First-principles data

When the (100) surface of ScBiS3 [P21/m] (18.3 Å film) is calculated with optB86b-vdW, the ionization potential is 6.63 eV.
We ran HSEsol on the (100) surface plane of Hf2N2O [C2/m, #12] (17.7 Å thick film) and found that its ionization potential is 5.60 eV.